Computed values

Within ωB97M-V/SMD//B3LYP-D4, the aqueous cleavage of the Si-Sn bond of SiH3-SnH3 (a cluster model of SiGeSn) by OH⁻ (3 further explicit waters, etchant at 1 mol/L, associative path) (remark: this method missed its lab check) is found to have a gas-phase electronic component of the free-energy barrier at 25 °C of -74.7 kJ/mol, an implicit solvation term in ΔG‡ (25 °C) of 61.0 kJ/mol, a ZPE correction to the activation free energy at 25 °C of 12.5 kJ/mol, a ΔH‡_thermal (25 °C, excl. ZPE) of -3.6 kJ/mol and a −TΔS contribution to ΔG‡ at 25 °C of 57.4 kJ/mol. the aqueous oxidation of the Si-Ge bond of SiH2(GeH3)-GeH3 (a cluster model of SiGe) by peracetic acid (3 further explicit waters, etchant at 1 mol/L, one-step oxidation) was studied in ωB97M-V/SMD//B3LYP-D4 (remark: this method missed its lab check; ωB97M-V's barriers for Ge and SiGe are far above those from measured etch rates), where its gas-phase electronic component of the free-energy barrier at 25 °C equals 91.5 kJ/mol, its implicit solvation term in ΔG‡ (25 °C) equals -26.7 kJ/mol, its ZPE correction to the activation free energy at 25 °C equals 0.3 kJ/mol, its ΔH‡_thermal (25 °C, excl. ZPE) equals 0.4 kJ/mol and its −TΔS contribution to ΔG‡ at 25 °C equals 52.9 kJ/mol. the aqueous-phase scission of the Si-C linkage by HF in the Si(OH)F$_{2}$-CH$_{3}$ cluster representing a low-κ SiCOH dielectric (microsolvated by 3 extra waters, 1 mol/L etchant, associative route) was studied in ωB97M-V/SMD//B3LYP-D4 (remark: this method missed its lab check), where its gas-phase electronic component of the free-energy barrier at 25 °C equals 138.9 kJ/mol, its implicit solvation term in ΔG‡ (25 °C) equals -45.1 kJ/mol, its ZPE correction to the activation free energy at 25 °C equals 2.1 kJ/mol, its ΔH‡_thermal (25 °C, excl. ZPE) equals -1.0 kJ/mol and its −TΔS contribution to ΔG‡ at 25 °C equals 52.2 kJ/mol. Within ωB97M-V/SMD//B3LYP-D4, the cleavage of the Si-N bond in Si(NHSiH$_{3}$)$_{2}$F-NHSiH$_{3}$ (a Si3N4 model cluster) by aqueous F⁻ (microsolvated by 3 extra waters, 1 mol/L etchant, associative route) (remark: this method missed its lab check; ωB97M-V's Si-N barriers are far below those from measured etch rates) is found to have a gas-phase electronic component of the free-energy barrier at 25 °C of -72.2 kJ/mol, an implicit solvation term in ΔG‡ (25 °C) of 67.8 kJ/mol, a ZPE correction to the activation free energy at 25 °C of 16.2 kJ/mol, a ΔH‡_thermal (25 °C, excl. ZPE) of -5.9 kJ/mol and a −TΔS contribution to ΔG‡ at 25 °C of 70.6 kJ/mol. the aqueous cleavage of the Y-O bond of Y(OH)2(H2O)-OSi(OH)3 (a cluster model of a silicate of Y) by water (3 further explicit waters, in pure water, hydrolysis) was studied in ωB97M-V/SMD//B3LYP-D4 (remark: this method missed its lab check; the metal has fewer neighbors than in many solids, so may react far more easily than its film; the metal may hold too few waters; ωB97M-V's barriers on metals are below measured ones; forms with a further bridge, which can be much lower, were left out), where its gas-phase electronic component of the free-energy barrier at 25 °C equals 68.5 kJ/mol, its implicit solvation term in ΔG‡ (25 °C) equals -28.8 kJ/mol, its ZPE correction to the activation free energy at 25 °C equals 2.7 kJ/mol, its ΔH‡_thermal (25 °C, excl. ZPE) equals -5.5 kJ/mol and its −TΔS contribution to ΔG‡ at 25 °C equals 11.6 kJ/mol. Within ωB97M-V/SMD//B3LYP-D4, In-O bond breaking by OH⁻(aq) in In$_{2}$O$_{3}$ modeled as an In(OH)F(H$_{2}$O)-OIn(OH)$_{2}$(H$_{2}$O) cluster (extra explicit H2O: 3, etchant: 1 mol/L, reaction type: hydrolysis) (remark: this method missed its lab check; the metal has fewer neighbors than in many solids, so may react far more easily than its film; the metal may hold too few waters; ωB97M-V's barriers on metals are below measured ones; forms with a further bridge, which can be much lower, were left out) is found to have a gas-phase electronic component of the free-energy barrier at 25 °C of -9.9 kJ/mol, an implicit solvation term in ΔG‡ (25 °C) of 42.4 kJ/mol, a ZPE correction to the activation free energy at 25 °C of -0.2 kJ/mol, a ΔH‡_thermal (25 °C, excl. ZPE) of -3.3 kJ/mol and a −TΔS contribution to ΔG‡ at 25 °C of 6.4 kJ/mol. the Ge-Ge bond oxidation by aqueous H$_{2}$O$_{2}$ in wet etching of germanium (modeled as a GeH$_{2}$(OH)-GeH$_{3}$ cluster) (3 additional explicit water molecules, 1 M etchant, stepwise oxidation) was studied in ωB97M-V/SMD//B3LYP-D4 (remark: this method missed its lab check; ωB97M-V's barriers for Ge and SiGe are far above those from measured etch rates), where its gas-phase electronic component of the free-energy barrier at 25 °C equals 68.6 kJ/mol, its implicit solvation term in ΔG‡ (25 °C) equals 29.7 kJ/mol, its ZPE correction to the activation free energy at 25 °C equals 0.5 kJ/mol, its ΔH‡_thermal (25 °C, excl. ZPE) equals 1.2 kJ/mol and its −TΔS contribution to ΔG‡ at 25 °C equals 48.4 kJ/mol. Si-O bond breaking by HF$_{2}$⁻(aq) in SiO$_{2}$ modeled as a Si(OH)$_{2}$F-OSi(OH)$_{3}$ cluster (microsolvated by 3 extra waters, 1 mol/L etchant, associative route) was studied in ωB97M-V/SMD//B3LYP-D4 (remark: this method missed its lab check), where its gas-phase electronic component of the free-energy barrier at 25 °C equals 3.5 kJ/mol, its implicit solvation term in ΔG‡ (25 °C) equals 28.4 kJ/mol, its ZPE correction to the activation free energy at 25 °C equals 2.3 kJ/mol, its ΔH‡_thermal (25 °C, excl. ZPE) equals -1.8 kJ/mol and its −TΔS contribution to ΔG‡ at 25 °C equals 3.3 kJ/mol.